According to HSE06 + SOC, electrons in ZnSnF6 [R-3] has a Seebeck coefficient at 300 K (doping 1e+18 per cm³) of -414 μV/K, a Seebeck coefficient at 300 K (doping 1e+19 per cm³) of -222 μV/K and a Seebeck coefficient at 300 K (doping 1e+20 per cm³) of -73 μV/K.